DFT results

Rh$_4$Ce$_3$Si$_4$ (1 0 7) surface (space group No. 71), Rh termination above Rh and Si
functional: DFT-r2SCAN
direction-averaged surface stress (tensile positive): 0.3 N/m

C-type Y$_2$O$_3$, O self-interstitial paired with a Hf atom occupying an Y lattice site (O$_{i}$–Hf$_{Y}$)
functional: DFT-r2SCAN
metastable (+1/0) thermodynamic transition level above the valence band edge: 1.27 eV
metastable (0/−1) thermodynamic transition level above the valence band edge: 0.76 eV

InBaP (1 0 1) surface (space group No. 62), BaP termination above Ba
functional: r2SCAN+rVV10
surface energy γ: 0.81 J/m2

BiHfSbO6 (space group P-31c), (10-10) surface, ending in Sb (out of HfSb) over half a plane of O, half a plane of O, Hf (out of HfSb) and Bi2O4
functional: DFT-r2SCAN
Sb surface-atom displacement along the outward normal, referenced to the slab center: -0.28 Å

AlGa$_4$Cu$_3$Y$_2$ (0 0 1) surface (space group No. 115), Y termination above Ga
functional: DFT-r2SCAN
vacuum work function: 2.73 eV

In$_2$BaAs$_2$ (space group No. 10), Ba–In exchange defect, charge: 0
functional: r2SCAN+rVV10
remark: ends as another defect, in which an exchanged atom lies far from the site that it was given
defect formation energy E$_{form}$ of a closely spaced antisite pair: 1.19 eV

Ni$_2$SrSb$_2$ (0 0 1) surface (space group No. 139), half a plane of Sr termination above Sb
functional: DFT-r2SCAN
direction-averaged surface stress (tensile positive): 0.9 N/m

Mo$_{0.375}$Hf$_{0.625}$O$_2$ (space group No. 14), disordered solid solution
functional: DFT-r2SCAN
E$_{form}$: -3.08 eV per atom

WY$_2$O$_6$ (space group No. 19), W–Y exchange defect, charge: 0
functional: DFT-r2SCAN
defect formation energy E$_{form}$ of a closely spaced antisite pair: 2.76 eV

Ga2NiDy(010) slab (space group Cmcm), outermost layer Dy, subsurface 2 Ga
functional: DFT-r2SCAN
surface energy γ: 1.31 J/m2

Zn$_{13}$Sr (space group No. 226), neutral Sr vacancy (VSr), Sr-rich regime
functional: DFT-r2SCAN
defect formation energy: 3.25 eV

In$_2$ZnTeS$_3$ (space group No. 10)
functional: r2SCAN+rVV10
calculated SOC-corrected minimum direct gap: 1.17 eV

Al$_{30}$Mg$_{23}$ (0001) surface (space group No. 148), 3 Al termination above 6 Mg
functional: DFT-r2SCAN
vacuum work function: 3.71 eV

AlCuTeSe (space group No. 9), self-localized hole
functional: DFT-r2SCAN
remark: no self-trapped carrier was found
self-trapping energy: 0.00 eV

IrRhHf$_2$As$_2$ (space group No. 6), Se atom occupying an As lattice site (SeAs), Wyck. 1b, frac. coords. 0.12 0.5 0.88
functional: r2SCAN with HSE06 band edges
(+1/0) thermodynamic transition level above the valence band edge: 0.56 eV
(+1/0) thermodynamic transition level below the conduction band edge: 0.00 eV

Bi$_2$GeS$_4$ (1 0 0) surface (space group No. 62), S termination above Ge
functional: r2SCAN+rVV10
S surface-atom displacement along the outward normal, referenced to the slab center: 0.10 Å

Ca2SiB2O7 (space group P-421m)
functional: r2SCAN with HSE06 band edges
Fermi-level limit for hole doping measured upward from the top of the valence band: 1.56 eV
n-type doping limit (E$_{CBM}$ − E$_F$): 2.65 eV

CdTe$_{0.625}$Se$_{0.375}$ (space group No. 186), disordered solid solution
functional: DFT-HSE06
calculated band gap with SOC: 1.23 eV
calculated bandgap bowing coefficient b: 0.65 eV

Zr$_3$MgN (1 1 0) surface (space group No. 221), 2 Zr termination above MgZrN
functional: DFT-r2SCAN
vacuum work function: 3.07 eV

SrLaAgTe3 (space group Cmcm), (010) surface, ending in Sr over 2 Te, from the bulk band edges
functional: r2SCAN+rVV10
CBM depth below vacuum: 2.55 eV

AlN, Zr atom occupying an Al lattice site paired with a Si atom occupying an Al lattice site (ZrAl–SiAl)
functional: DFT-HSE06
remark: the host may rearrange around Si_Al–Zr_Al(-1); the host may rearrange around Si_Al–Zr_Al(-2)
(−1/−2) thermodynamic transition level above the valence band edge: 5.34 eV
(−1/−2) thermodynamic transition level below the conduction band edge: 0.26 eV

pyrochlore Pt$_2$Bi$_2$O$_7$, Zr atom occupying a Bi lattice site (ZrBi)
functional: r2SCAN with HSE06 band edges
remark: further charges may be stable
unpaired electron count at charge +1: 0.00
unpaired electron count at charge 0: 1

Fe2MoAl (space group Fm-3m), (110) surface, ending in Fe2MoAl over Fe2MoAl
functional: DFT-r2SCAN
sphere-integrated magnetisation of the outermost iron atoms: 2.71 Bohr magnetons

KRh2P2 (space group I4/mmm), (101) surface, ending in P over Rh
functional: DFT-r2SCAN
P surface-atom displacement along the outward normal, referenced to the slab center: 0.07 Å